## As vacancy–O complex in the interface region of Al$_{2}$O$_{3}$ on the Ga-terminated (001) surface of GaAs, 1.7 Å inside GaAs from interface 1, the cation-terminated top GaAs (001) surface capped by Al$_{2}$O$_{3}$
r2SCAN results
remark: one site in one model; the defect moves or rebonds away from this site; includes a wider rearrangement of the stack; not checked against measurements
binding energy E$_{b}$ referenced to an isolated O atom, positive for a bound state, with the defect charge unchanged at 0: 6.00 eV

## Co(0001)/w-Al$_{0.67}$Sc$_{0.33}$N(0001)/Co(0001) junction in short circuit, abrupt-interface single-domain model, film of 8 cation layers, zigzag-chain ordering of the minority cation, hcp Co coherently strained to the film
r²SCAN+rVV10 results
remark: not checked against measurements; an electrode reconstructed
polarisation along the film normal at mid-thickness as a proportion of its bulk value: 101 %

## amorphous indium gallium zinc oxide with an atomic ratio of In:Ga:Zn = 1:2:1, O atom (bonded to 1 In and 2 Ga; 3.25 Å from the defect) at an O vacancy holding two H (charge +2; as one H on metal and a hydroxyl; the missing O was bonded to 2 Ga and 1 Zn; nearest metals Ga at 1.7 Å, Zn at 2.1 Å, Ga at 2.9 Å, Ga at 3.1 Å and Zn at 3.3 Å)
LAK on r²SCAN geometries results
remark: such values missed their lab check; a learned potential made the glass; includes a lasting rearrangement of the glass
electric quadrupole coupling constant C_Q of the O-17 nucleus: 4.47 MHz

## Re interface diffusion at the Rh(111) ∥ α-Al$_{2}$O$_{3}$(0001) CSL interface (Al-terminated), surface cell ratio 3:1, misorientation 30°, ε1 = -2.2% and ε2 = -2.2% in Al$_{2}$O$_{3}$
RPBE results
remark: the same calculation in r2SCAN missed its lab check; an idealized interface; not relaxed in its magnetic state; the cell's two interfaces act on each other across the thin layer
activation energy in the easiest direction minus the bulk value: -0.71 eV
lowest grain-boundary diffusion activation energy relative to bulk, including the segregation energy: -0.96 eV

## cubic Ge (germanium) in Fd-3m, Au dopant at an Ge lattice site, 1/2⟨110⟩{001} Lomer edge dislocation,, Burgers vector 1/2⟨110⟩, line along ⟨110⟩, glide plane (001), core structure: 5/7 ring, one defect per 16.1 Å of line
HSE06 on r²SCAN geometries results
remark: the same calculation in r2SCAN missed its lab check in Si; may be much too strong, as the cell's other dislocations add to the shear; an electronic state is unsure; the crystal between the cell's cores is strongly sheared
E$_{b}$ to the dislocation (q = -1, E$_{b}$ > 0 attractive): 1.06 eV

## aqueous cleavage of the Si-O bond of SiH2(SiH3)-OH (a cluster model of silicon) by OH⁻, 3 additional explicit water molecules, 1 M etchant, associative mechanism
ωB97M-V/SMD//B3LYP-D4 results
remark: this method missed its lab check
gas-phase electronic contribution to ΔG‡ at 25 °C: 36.5 kJ mol⁻¹
continuum solvation correction ΔΔG_solv to the free-energy barrier at 25 °C: 8.0 kJ mol⁻¹
zero-point component ΔE$_{ZPE}$ of the Gibbs activation energy at 25 °C: -1.5 kJ mol⁻¹
thermal enthalpy contribution to ΔG‡ at 25 °C: -5.1 kJ mol⁻¹
entropy correction (-TΔS) to the Gibbs activation energy at 25 °C: 12.5 kJ mol⁻¹

## a rearranged form of α-cristobalite SiO2(101) with NH2, after adsorbing 0.6 HF per nm², 1.63 nm² cell
r²SCAN+rVV10 results
remark: the surface is metastable, as it has a lower form
average Bader atomic charge before the modification, for lifted surface N bonded to 1 of the added H: -1.60 e
mean Bader charge after the modification, lifted surface N bonded to 1 H of the added atoms: -1.10 e

## TaN(001)/a-HfO$_{2}$/TaN(001) MIM structure with 4.8 added oxygen atoms per nm², O on N's site (0.9 Å outside the electrode's outer plane; nearest its centre are O at 0.0 Å, Hf at 2.1 Å and Ta at 2.2 Å) in a stack
PBEsol on r²SCAN geometries results
remark: atoms' shifts narrowly missed their lab check; one small model of the interface; the stack has a lower, rebuilt form
change in initial-state Ta 4f binding energy caused by the defect at one atom 2.6 Å from its centre: -0.08 eV
change in initial-state N 1s binding energy caused by the defect at one atom 2.9 Å from its centre: 0.01 eV
change in initial-state Ta 4f binding energy caused by the defect at one atom 3.0 Å from its centre: -0.27 eV
change in initial-state O 1s binding energy caused by the defect at one atom 3.2 Å from its centre: 0.11 eV
change in initial-state N 1s binding energy caused by the defect at one atom 3.2 Å from its centre: -0.11 eV
defect-induced N 1s XPS binding energy shift in the initial-state approximation, averaged over 2 atoms located 3.4 Å from the center of the defect: 0.03 eV

## B4 zinc oxide, nearest-neighbor S$_{O}$–Va$_{O}$ pair, spin-1/2 center with charge +1, near-Cs symmetry
r²SCAN on HSE06 geometries results
remark: this charge is never the stable one
total spin population on the O atoms: 0.34 electrons
total spin population on the S atoms: 0.05 electrons
total spin population on the Zn atoms: 0.61 electrons

## reaction TiCp2* → Ti(Cp)* + (Cp)* on Si-terminated C49-TiSi2(021) (axes a < c < b)
r²SCAN+rVV10//rev-vdW-DF2 results
remark: the same calculation in rev-vdW-DF2 missed its lab check; the surface itself rearranges
intrinsic activation energy of the surface step, from the adsorbed reactant: 0.77 eV

## tetragonal Cu-Au compound CuAu in P4/mmm, (1 1 0) face, L10 structure, 17.1 Å slab, with a stepped cut in a cell of 2.84 × 7.18 Å
r2SCAN results
vacuum work function: 4.7 eV

## a-InGaO (In:Ga = 1:1), O atom (neighbours Ga at 1.82 Å (which has 4 O), In at 2.07 Å (5 O), In at 2.09 Å (6 O)), quenched, defect-free, sample ID 7, 1 eV broadening applied, energy calibrant: measured ZnO peak
LAK with a full core hole on r²SCAN geometries results
remark: not checked against measurements; a learned potential made the glass
O K-edge XAS peak cross-section (1st of 3 peaks): 0.93 Mb
σ$_{abs}$ at O K-edge peak 2 of 3: 0.80 Mb
oxygen K-edge X-ray absorption cross section at peak 3 of 3: 0.37 Mb

## a-GaZnO (Ga:Zn = 1:2), O atom (bonded to 1 Ga and 2 Zn; to 1 Ga and 3 Zn without the defect; 3.77 Å from the defect) at an O vacancy with one H 3.8 Å away (charge -1; as H on metal; the missing O was bonded to 2 Ga and 1 Zn; the metals nearest to the vacant site are Zn at 1.7 Å, Ga at 1.8 Å, Zn at 2.1 Å, Zn at 2.4 Å and Zn at 2.8 Å)
LAK on r²SCAN geometries results
remark: such values missed their lab check; a learned potential made the glass; metals trap two of the electrons, and in HSE06 such forms are almost never as stable as charge +1
electric quadrupole coupling constant C_Q of the O-17 nucleus: 3.41 MHz

## Th diffusion along the coincidence interface of Ir(111) with N-terminated WC-type TaN(0001), matched at 16:13 surface cells, rotated by 13.9°, TaN strained by 2.7% and 2.7%
PBEsol results
remark: the same calculation in r2SCAN missed its lab check; an idealized interface
solute segregation energy from the preferred site in bulk iridium (negative for binding): -5.47 eV

## uncovered (110) surface of TiO$_{2}$ with the rutile structure, ordered monolayer of the phosphonic acid C11H25O3P (R-PO(OH)2 → RPO3H* + H*, R = undecyl, H* on a surface anion), 3.49 × 10¹⁴ molecules/cm², 2 per cell
optB88-vdW on rev-vdW-DF2 geometries results
remark: not checked against measurements; sensitive to the slab's thickness; protons moved, so the layer isn't quite the equation's product
ΔE$_{rxn}$ per molecule (vs uncoated surface + gas, negative if favourable): -3.70 eV

## transition state 2 for aqueous-phase rupture of the Ga–N bond by HF plus H$_{3}$O⁺ in a GaCl$_{2}$(H$_{2}$O)-NHGa(OH)$_{2}$(H$_{2}$O) cluster representing GaN, 3 further explicit waters, etchant at 1 mol/L, its parts already together, a path on which the metal first binds the new group; at this point: Ga-N breaks
ωB97M-V/SMD//B3LYP-D4 results
Wiberg bond order between the central Ga and the leaving N: 0.07
partial charge on the central Ga from IAO population analysis: 1.09 e
leaving-nitrogen IAO charge: -0.98 e

## zinc blende ZnTe, P$_{Te}$, q = -1, defect density 1×10²⁰ cm⁻³, without phonon-carrier scattering
PBEsol (partly with r²SCAN force constants) + T-matrix and Boltzmann transport results
remark: the same calculation in r2SCAN missed its lab check on dopants that give free carriers; the defect's scattering is probably a little low
lattice thermal conductivity κ$_{L}$ at room temperature including only the force-constant perturbation of the defect: 19.7 W/m-K

## a-GaZnO (Ga:Zn = 1:1), O atom (bonded to 2 Ga and 1 Zn; 3.60 Å from the defect) at interstitial H (charge -1; as a hydroxyl; nearest metals Zn at 2.4 Å, Zn at 2.5 Å, Ga at 2.6 Å, Ga at 2.8 Å and Zn at 3.0 Å)
LAK on r²SCAN geometries results
remark: such values missed their lab check; a learned potential made the glass; metals trap two of the electrons; includes a lasting rearrangement of the glass
electric quadrupole coupling constant C_Q of the O-17 nucleus: -4.04 MHz

## monoclinic zirconia, nearest-neighbor Ta$_{Zr}$–H$_{i}$ pair, charge +1, spin 1/2, about C1 symmetry, nucleus: Zr with 7 O at 2.05 to 2.26 Å, 3.54 Å from the atom with the most spin
PBEsol on HSE06 geometries results
remark: hardly checked against measurements for such a metal; this charge is never the stable one; the isotropic part is numerically unsure by about 3 MHz; the isotropic part lacks core polarization
isotropic hyperfine parameter a for zirconium-91: -4.60 MHz

## amorphous Ga2O3, Ga atom (neighbours O at 1.82, 1.85, 1.96 and 1.97 Å; nearest metal Ga at 3.14 Å; 3.32 Å from the defect) at an O vacancy (charge +2; the missing O was bonded to 3 Ga; nearest metals Ga at 1.6 Å, Ga at 2.5 Å, Ga at 2.7 Å, Ga at 3.2 Å and Ga at 3.3 Å)
LAK on r²SCAN geometries results
remark: such values missed their lab check; a learned potential made the glass
quadrupole interaction constant C_Q of the ⁷¹Ga nucleus: -22.1 MHz
electric field gradient asymmetry parameter: 0.82

## reaction MoH2Cp2* + O* → MoH2(cyclo[CCHCHCHCH])(Cp)* + OH* on Mo(111)
RPBE//rev-vdW-DF2 results
remark: an adsorbate's ring lies on the surface, and has nearly left its metal; further bonds break past the saddle
activation energy E$_{a}$ (reference: reactants adsorbed separately): 1.22 eV

## Al(CH$_{3}$)$_{3}$ adsorbed on Al-terminated Al$_{3}$Ti(110) precovered with 15.0 F per nm², surface cell area 1.4 nm²
rev-vdW-DF2 results
remark: the surface itself rearranges; the layer has a lower arrangement that the search missed; may include a further rebuilding of the surface
length of the longest Al-C bond within the adsorbed species: 1.99 Å

## α-alumina in R-3c, Cr$_{Al}$, 1 × 10^20 defects per cm^3, each with charge -1 and 4 unpaired electrons, no phonon scattering by free carriers
PBEsol (partly with r²SCAN force constants) + T-matrix and Boltzmann transport results
remark: the same calculation in r2SCAN missed its lab check on dopants that give free carriers; the defect's scattering is probably a little low; leaves out scattering by the defect's spin or reorientation; sensitive to a small gap between the defect's levels
average phonon-defect scattering rate at 2 THz due to force-constant changes only: 0.90 ns⁻¹
average phonon-defect scattering rate at 3 THz due to force-constant changes only: 6.0 ns⁻¹
average phonon-defect scattering rate at 4 THz due to force-constant changes only: 31 ns⁻¹
average phonon-defect scattering rate at 6 THz due to force-constant changes only: 94 ns⁻¹
average phonon-defect scattering rate at 8 THz due to force-constant changes only: 89 ns⁻¹
average phonon-defect scattering rate at 12 THz due to force-constant changes only: 110 ns⁻¹

## cubic RuSi (ruthenium monosilicide) in Pm-3m, solute Al atoms, Δμ$_{i}$ ≤ 0 and vacancy E$_{f}$ ≥ 0 as the only bounds on the rich limits, no limits from other compounds
PBEsol on r²SCAN geometries results
remark: the same calculation in r2SCAN missed its lab check
Q (V_Si mechanism, equilibrium, Ru-rich, from the most stable site): 2.64 eV
Q (V_Si mechanism, equilibrium, Si-rich, from the most stable site): 3.56 eV